Calculated properties

With Meep, on r2SCAN, we obtain for YPt2Al2 (P4/nmm, tetragonal) an extinction ratio of the wire-grid polariser at a wavelength of 365 nm of 18.6 dB and a WGP transmission T (λ = 365 nm) of 65 %. With Meep, on PBEsol, we obtain for Sc4GeTe3 (Cmmm, orthorhombic) (gap: HSE06, wavelength: 365, period: 100, width: 30, height: 150) an extinction ratio of the wire-grid polariser at a wavelength of 365 nm of 29.4 dB and a WGP transmission T (λ = 365 nm) of 65 %. With Meep, on r2SCAN+rVV10, we obtain for Zr2Se2S (Fddd) an extinction ratio of the wire-grid polariser at a wavelength of 365 nm of 13.2 dB and a WGP transmission T (λ = 365 nm) of 73 %. Calculations on YCo3Ni2 (P6/mmm) with Meep, on r2SCAN yield an extinction ratio of the wire-grid polariser at a wavelength of 365 nm of 25.2 dB and a WGP transmission T (λ = 365 nm) of 68 %. With Meep, on r2SCAN+rVV10, we obtain for Tl5Hg2Te5 (C2/m, monoclinic) an extinction ratio of the wire-grid polariser at a wavelength of 365 nm of 34.3 dB and a WGP transmission T (λ = 365 nm) of 64 %. Calculations on CrRh3 (Pm-3m) with Meep, on r2SCAN yield an extinction ratio of the wire-grid polariser at a wavelength of 365 nm of 33.5 dB and a WGP transmission T (λ = 365 nm) of 71 %. Calculations on MnIrSi (Pnma, orthorhombic) with Meep, on r2SCAN yield an extinction ratio of the wire-grid polariser at a wavelength of 365 nm of 33.7 dB and a WGP transmission T (λ = 365 nm) of 64 %. With Meep, on r2SCAN, we obtain for rutile VO2 an extinction ratio of the wire-grid polariser at a wavelength of 365 nm of 15.3 dB and a WGP transmission T (λ = 365 nm) of 74 %.